Q: What does WC give for Co3Al in Fm-3m?
A: The density of electronic states g(E) within roughly 0.4 eV on either side of the Fermi level is 1.187 states/eV per atom, the spin polarization P close to the Fermi level is -64.58 % and the max. atomic spin moment ms is 1.729 Bohr magnetons.

Task: estimate the vdW-DF3-opt1 result for ZnPd₂Pt₅ in Pbam.
Answer: density of electronic states g(E) within roughly 0.4 eV on either side of the Fermi level 1.112 states/eV per atom

Q: What does DFT-HSE06 give for Si substituting for Ga (next to 4 Bi and 4 Ga) in Ga3Bi in P4mm (1 in 24)?
A: The density of electronic states g(E) within roughly 0.4 eV on either side of the Fermi level is 0.401 states/eV per atom.

Q: What does DFT-HSE06 give for Bi incorporated on the Sn sublattice in SnPd₂Sr₅ in Fmmm (1/4 substitution)?
A: The density of electronic states g(E) within roughly 0.4 eV on either side of the Fermi level is 0.512 states/eV per atom.

Q: What does optPBE-vdW give for NiPd₂Se₄ in Imma?
A: The density of electronic states g(E) within roughly 0.4 eV on either side of the Fermi level is 0.553 states/eV per atom.

Q: What does DFT-r2SCAN give for AlAg₂ in Fmmm?
A: The density of electronic states g(E) within roughly 0.4 eV on either side of the Fermi level is 0.223 states/eV per atom.

Task: estimate the LDA (VWN) result for InNi₅P in P4/mmm.
Answer: density of electronic states g(E) within roughly 0.4 eV on either side of the Fermi level 0.422 states/eV per atom

Task: estimate the vdW-DF2 result for In₇Ni₃ in Im-3m.
Answer: density of electronic states g(E) within roughly 0.4 eV on either side of the Fermi level 0.299 states/eV per atom

Task: estimate the optB88-vdW result for Bi incorporated on the Nb sublattice (site 2 of 2) in Pt₃Nb in P2₁/m (1/8 substitution).
Answer: density of electronic states g(E) within roughly 0.4 eV on either side of the Fermi level 0.561 states/eV per atom

Task: estimate the DFT-HSE06 result for Rh₃BaGe₂ in P6/mmm.
Answer: density of electronic states g(E) within roughly 0.4 eV on either side of the Fermi level 0.275 states/eV per atom

Q: What does DFT-r2SCAN give for Zr incorporated on the Nb sublattice in Mo₅Nb₄ in I4/mmm (1/12 substitution)?
A: The density of electronic states g(E) within roughly 0.4 eV on either side of the Fermi level is 0.613 states/eV per atom.

Task: estimate the r²SCAN+D3(BJ) result for Sb incorporated on the Zr sublattice (next to 6 S) in Zr₃S₃Se₂Te in P3m1 (1/12 substitution).
Answer: density of electronic states g(E) within roughly 0.4 eV on either side of the Fermi level 0.122 states/eV per atom